Simulation summary

amorphous InGaZnO4 (a-InGaZnO4), O atom (bonded to 2 In and 1 Ga; 2.82 Å from the defect) at interstitial H (charge -1; as H on metal; nearest metals Ga at 1.9 Å, In at 1.9 Å, Ga at 3.2 Å, Ga at 3.2 Å and Ga at 3.4 Å) | HSE06 on r2SCAN geometries (remark: such values missed their lab check; a learned potential made the glass; usually not the lowest form at this charge; includes a lasting rearrangement of the glass) | quadrupole coupling C_Q of ¹⁷O 5.25 MHz